Calculated properties

MoNi (P4/mmm), on the lattice of MoIr by r2SCAN+SOC -> largest on-site spin moment 0.585 μ_B, largest absolute orbital contribution to an atom's magnetic moment 0.042 μ_B
HfV2O4 (No. 141) by DFT (LDA) -> largest on-site spin moment 1.983 μ_B